Computed values

Task: estimate the r2SCAN result for orthorhombic Li2Pt2B [Pbam, no. 55].
Answer: density 10.19 g/cm³, energy above competing phases -81 meV/atom, cohesive energy 4.77 eV/atom and states at Fermi level 0.18 per eV per atom

Task: estimate the r2SCAN+rVV10 result for orthorhombic Ba3NbAs3O [Pnma, no. 62].
Answer: density 4.89 g/cm³, energy above competing phases -49 meV/atom and cohesive energy 4.88 eV/atom

Q: What does r2SCAN give for cubic LiOsGa2 [Fm-3m, no. 225]?
A: The density is 10.21 g/cm³, the cohesive energy is 4.04 eV/atom and the states at Fermi level is 0.36 per eV per atom.

Task: estimate the r2SCAN+rVV10 result for tetragonal Tl4BaV2O8 [P4_2/mnm, no. 136].
Answer: density 6.87 g/cm³ and cohesive energy 5.03 eV/atom